At the HSE06 level, ZrCe2Ba3As6 in C2/m shows a calculated smallest valence-to-conduction band separation at the same k-point of 0.96 eV and a calculated band gap including spin-orbit coupling of 0.51 eV. At the r²SCAN level, Rh9VNb2 in P4/mmm shows a ΔH_f of -0.52 eV/atom.